rev-vdW-DF2 run on Al/β-Mo2N(001) (single adatom, clean surface) finished: d_min(adatom–Mo) at the lowest-energy adsorption site = 2.66 Å, elevation above the unadsorbed surface's outermost atom at the energetically lowest site = 1.34 Å, Bader charge in the most favourable adsorption site = 0.55 e, absolute value of the Hirshfeld-projected spin moment on the adatom, most stable site = 0.00 μ_B
rev-vdW-DF2 run on N(ads) on Ir(111) predosed with F to 13.6 atoms per nm², 1.03 nm² cell finished: net adsorbate charge (Bader partitioning of the electron density) = -0.62 e, change in work function due to adsorption = 0.03 eV, highest harmonic vibrational frequency of the adsorbate = 611 cm⁻¹